Calculated properties

compound, space group, system, method, remark, result
amorphous phase of InGaZnO₄ (270 K/ps quench), -, "Zn atom (with a share of the trapped electrons; neighbours O at 1.92, 1.93 and 2.03 Å; nearest metal In at 2.65 Å; 4.23 Å from the defect) at interstitial H (charge -1; as a hydroxyl; nearest metals Ga at 2.5 Å, Zn at 2.6 Å, Zn at 2.7 Å, In at 2.7 Å and Zn at 2.8 Å)", HSE06 ΔSCF on r²SCAN geometries, "not checked against measurements; a learned potential made the glass; it may ionize in a larger cell; metals trap two of the electrons, and in HSE06 such forms are almost never as stable as charge +1; includes a lasting rearrangement of the glass; without the cell's charged background, about 0.2 eV higher per unit of positive charge", core-level Zn 2p binding-energy shift (relative to its element's mean in the defect-free film) -0.62 eV
the gas-phase dissociative electron attachment e⁻ + PH2(tBu) → PH2 + tBu⁻, -, -, ωB97M-V//ωB97X-D3(BJ), not checked against measurements, thermochemical threshold energy at 0 K 2.92 eV
reaction MoCl₅(gas) + 5/4 N₂H₄(gas) ⟶ Mo(solid) + 5/4 N₂(gas) + 5 HCl(gas), -, -, r²SCAN+rVV10//rev-vdW-DF2, "this method missed its lab check, putting depositions too far uphill", electronic reaction energy 0.70 eV; reaction free energy with each gas at 1 bar (200 °C) -2.39 eV; reaction free energy with each gas at 1 bar (300 °C) -2.92 eV; reaction free energy with each gas at 1 bar (400 °C) -3.44 eV
"initially bare TiN(111), ending in Ti, after replacing 3.2 N per nm² by 3 Cl each", -, surface unit cell of 0.93 nm², r²SCAN+rVV10, r2SCAN+rVV10's magnetism here may be an artefact, mean Bader charge (added Cl bonded to 3 Ti) -0.72 e; mean Cl-Ti bond length (added Cl bonded to 3 Ti) 2.465 Å
polar orthorhombic (Pca21) HfO2, -, (001) film at -2% biaxial strain, r²SCAN+rVV10, not checked against measurements, lattice constant a 5.126 Å; lattice constant b 4.918 Å; lattice constant c 5.110 Å
"amorphous multicomponent oxide with In, Ga and Zn cations in a mole ratio of 5:1:6", -, "O atom (of a hydroxyl; neighbours Zn at 2.03 Å (which has 6 O), In at 2.16 Å (5 O); H at 0.968 Å; 0.97 Å from the defect) at interstitial H (charge -1; as a hydroxyl; nearest metals Zn at 2.5 Å, In at 2.6 Å, In at 2.6 Å, Ga at 2.7 Å and Zn at 2.9 Å)", DFT (r2SCAN), "such values missed their lab check; a learned potential made the glass; it may ionize in a larger cell; metals trap two of the electrons, and in HSE06 such forms are almost never as stable as charge +1", quadrupole coupling C_Q of ¹⁷O -6.66 MHz; field-gradient asymmetry η 0.43
the reaction Co(PF2)(PF3)2* → Co(PF3)2* + PF2* on Al/Co-terminated CoAl(110), -, -, harmonic transition-state theory on RPBE//rev-vdW-DF2, "no saddle, as the path falls straight to the products", "log10 of the backward rate constant in s⁻¹ (300 °C, per site at unit coverages) 9.4"
one Zr atom on free-standing monolayer 1H-NbS2 with one S vacancy in the upper face, -, -, r²SCAN+rVV10 on rev-vdW-DF2 geometries, "not checked against measurements; noisy, as this method makes the sheet falsely magnetic", barrier to pass through the sheet from where it lands (from above) 1.83 eV; barrier to pass through the sheet from where it lands (from below) 2.24 eV
YAu₂, I4/mmm, "single-crystalline, specularity parameter p = 0, average over crystal orientations", PBEsol + a Boltzmann size-effect model, not checked against measurements; its bulk resistivity comes from a calculation that missed its lab check, square-wire resistivity at 295 K (5 nm wide) 40.9 μΩ cm; square-wire resistivity at 295 K (10 nm wide) 25.5 μΩ cm; square-wire resistivity at 295 K (20 nm wide) 17.6 μΩ cm; square-wire resistivity at 295 K (50 nm wide) 13.0 μΩ cm
Pt8Al21, I41/a, -, rev-vdW-DF2, -, shortest Al-Al distance 2.663 Å; shortest Al-Pt distance 2.544 Å
an isolated pair of neutral Fe and Ge atoms, -, "lowest electronic state found, spin-unrestricted", scalar-relativistic r²SCAN, -, net number of unpaired spins (0.25 Å apart) 2; net number of unpaired spins (0.3 Å apart) 2; net number of unpaired spins (0.35 Å apart) 0.00; net number of unpaired spins (0.4 Å apart) 0.00; net number of unpaired spins (0.45 Å apart) 0.00; net number of unpaired spins (0.5 Å apart) 0.00
aqueous cleavage of the Si-O bond of Si(CH3)3-OSiH3 (a cluster model of a low-k organosilicate) by water (helped by H2PO4⁻), -, "direct mechanism with no adduct intermediate, 3 additional explicit waters, etchant concentration 1 mol/L", r²SCAN-D4/SMD//B3LYP-D4, this method missed its lab check, "Gibbs energy barrier at 25 °C (largest rise from the reactants or any minimum reached first) 130.9 kJ/mol; log10 of the Eyring rate per bond in s⁻¹ (25 °C, 1 mol/L of etchant) -10.1"
a-Ta₂O₅ slab with 4.7 surface OH per nm², -, "reaction BuPO3H2 → PC4H10O3* + H* (BuPO3H2 = butylphosphonic acid), 10 Pa gas pressure, 1.27 nm² cell", transition-state theory on HSE06-D3(BJ)//r²SCAN+rVV10, r2SCAN+rVV10 missed its lab check on sticking probabilities; a higher saddle may lie on the way; no saddle was found; one patch of a glass that a learned potential made; the slab has a lower form, "log10 of the forward rate per site in s⁻¹, ignoring the reverse reaction (250 °C) 4.3"
H/Si(110) at a coverage of one H on every top-layer Si atom, -, "etch step (*Si)(*SiH)2Si(OH) + H2O(g) + NH3(g) → (*Si)(*SiH)Si(OH)2 + *SiH2 + NH3(g) (H2O breaking the Si-Si chain bond, with NH3 as the proton's relay), 1.25 nm² supercell", r²SCAN+rVV10, -, length of the new Si-O bond in the product 1.66 Å; length of the new Si-H bond in the product 1.48 Å
gas-phase DEA reaction MnF₄ + e⁻ → MnF₃ + F⁻, -, -, ωB97M-V//ωB97X-D3(BJ), not checked against measurements, thermochemical threshold energy at 0 K -1.08 eV
the gas-phase dissociative electron attachment e⁻ + InH2(tBu) → InH2⁻ + tBu, -, -, B2GP-PLYP-D3(BJ)//ωB97X-D3(BJ), not checked against measurements, thermochemical threshold energy at 0 K 0.92 eV
InN (indium nitride), P6₃mc, "O replacing N at the I_2 fault, (0001) plane,, net charge +1 e", DFT (r2SCAN), -, Bader charge of O (on the site nearest the fault plane) -1.30 e; distance from O to its nearest atom (on the site nearest the fault plane) 2.235 Å; Bader charge of O (far from the fault) -1.31 e; distance from O to its nearest atom (far from the fault) 2.233 Å
TiN(001)/a-ZrO₂/TiN(001) stack, -, mean line of the regular N atoms inside the electrode in a stack, r²SCAN ΔSCF, "one small model of the interface; the stack has a lower, rebuilt form", "core-level N 1s binding energy (from the Fermi level, calibrated to one measured line) 397.15 eV"
Si₂CN₄ (silicon carbodiimide nitride), Aea2, As at an interstitial site, DD-RSH-CAM, a lower state may be missing; this method missed its lab check, transition level above valence band (+3/+2) 1.63 eV; transition level below conduction band (+3/+2) 5.84 eV; transition level above valence band (+2/+1) 2.32 eV; transition level below conduction band (+2/+1) 5.15 eV; transition level above valence band (+1/0) 3.28 eV; transition level below conduction band (+1/0) 4.19 eV
AlH3(N(CH3)3) adsorbed on Al-terminated γ-TiAl(110), -, -, rev-vdW-DF2, this method missed its lab check, "adsorption energy (negative if bound) -1.90 eV; formation energy (against Al(s), CH4(g), NH3(g) and H2(g)) 0.70 eV"
Ta (tantalum), Im3̄m, "freestanding 0.49-nm-diameter nanowire oriented along the [111] direction, 3 atoms in one repeat length", RPBE on rescaled r²SCAN geometries, this method missed its lab check on elements' work functions, work function 3.93 eV
short-circuited SrRuO₃/BaTiO₃/SrRuO₃ (001) capacitor with a tetragonal P4mm film and RuO₂-terminated electrodes, -, "17 cation planes thick, ending in BaO, cubic perovskite SrRuO3 strained to fit the film, abrupt single-domain model, with Sr in place of all the outermost cations at its top interface, polarized toward the top interface", r²SCAN+rVV10, not checked against measurements; sensitive to spin; sensitive to spin in the reference capacitor, shift of the top interface's electron barrier from the stoichiometric interface's 0.02 eV
H-passivated Si(001)-(2×1) with one P atom immediately below the reaction site, -, "reaction BH3(g) + H* → BH2* + H2(g) (exchange with a surface group; the two bonds swap partners) at a surface Si atom, surface cell area 2.36 nm²", HSE06-D3(BJ)//r²SCAN+rVV10, not checked against measurements; a higher saddle may lie on the way; a state may be no true minimum; its electronic state is in doubt; the saddle covers only a later part of the step, reverse barrier (from the adsorbed products) 0.10 eV
dissociation of SiBrCl* into SiCl* and Br* on the Si-terminated HfSi(210) surface (lattice parameters b < c < a), -, -, rev-vdW-DF2, not checked against measurements, reaction energy (each species adsorbed separately) -0.22 eV